Calculated properties

La2Pd2Al (space group C2/c) was studied in DFT-r2SCAN, where its spectral extent of optical hyperbolicity equals 0.00 eV and its average imaginary part of the interband relative permittivity (800–2500 nm) equals 45.

monoclinic Y6C2O3N (space group C2/m, No. 12) was studied in DFT-r2SCAN, where its spectral extent of optical hyperbolicity equals 0.00 eV and its average imaginary part of the interband relative permittivity (800–2500 nm) equals 0.39.

Within DFT-r2SCAN, Sc6Ni5Ag (space group Cmmm) is found to have a spectral extent of optical hyperbolicity of 0.00 eV and an average imaginary part of the interband relative permittivity (800–2500 nm) of 11.

Within DFT-r2SCAN, Y2PdPt (space group P21/m) is found to have a spectral extent of optical hyperbolicity of 0.00 eV and an average imaginary part of the interband relative permittivity (800–2500 nm) of 33.

tetragonal Ca2Rh4Ga3Ge (space group P-4m2, No. 115) was studied in DFT-r2SCAN, where its spectral extent of optical hyperbolicity equals 0.00 eV and its average imaginary part of the interband relative permittivity (800–2500 nm) equals 40.

Within DFT-r2SCAN, monoclinic Mg8Ir2In (space group Cm, No. 8) is found to have a spectral extent of optical hyperbolicity of 0.00 eV and an average imaginary part of the interband relative permittivity (800–2500 nm) of 48.

monoclinic Ag4Al5 (space group C2/m, No. 12) was studied in DFT-r2SCAN, where its spectral extent of optical hyperbolicity equals 0.00 eV and its average imaginary part of the interband relative permittivity (800–2500 nm) equals 69.

Within r²SCAN+rVV10, triclinic C12H16AuS8 (space group P1, No. 1) is found to have a spectral extent of optical hyperbolicity of 0.07 eV and an average imaginary part of the interband relative permittivity (800–2500 nm) of 1.0.

rhombohedral Ni3Ga2 (space group R-3m, No. 166) was studied in DFT-r2SCAN, where its spectral extent of optical hyperbolicity equals 0.00 eV and its average imaginary part of the interband relative permittivity (800–2500 nm) equals 33.

tetragonal ThGeTe (space group I4/mmm, No. 139) was studied in r²SCAN+rVV10, where its spectral extent of optical hyperbolicity equals 0.64 eV and its average imaginary part of the interband relative permittivity (800–2500 nm) equals 4.8.

Within DFT-r2SCAN, orthorhombic LaY3Pd2 (space group Pmc21, No. 26) is found to have a spectral extent of optical hyperbolicity of 0.00 eV and an average imaginary part of the interband relative permittivity (800–2500 nm) of 32.

Within DFT-r2SCAN, Au5Ga2Al2 (space group P-1) is found to have a spectral extent of optical hyperbolicity of 0.00 eV and an average imaginary part of the interband relative permittivity (800–2500 nm) of 52.